With transition-state theory on optB88-vdW//r²SCAN+rVV10, we obtain for the reaction Hf(NMe2)4 → Hf(NMe2)3* + NMe2* (Hf(NMe2)4 = tetrakis(dimethylamido)hafnium) at a full inhibitor layer of butylphosphonic acid (bound by BuPO3H2 → PC4H10O3* + ½ H2; 5.7 per nm²) on clean (0001) surface of ruthenium (at a gas pressure of 10 Pa, in a 1.57 nm² simulation cell) (remark: not checked against measurements; a structure isn't fully relaxed; a surface atom is drawn up, over an unknown barrier; from a constrained structure, not a true saddle; the final products' energy is unknown; the reference layer relaxed to a lower form; with estimated vibrations) a log10 of the site-normalised net rate (s⁻¹) at 150 °C, parallel reactions not considered of -67.1, a log10 of the site-normalised net rate (s⁻¹) at 250 °C, parallel reactions not considered of -55.6 and a log10 of the site-normalised net rate (s⁻¹) at 350 °C, parallel reactions not considered of -47.7.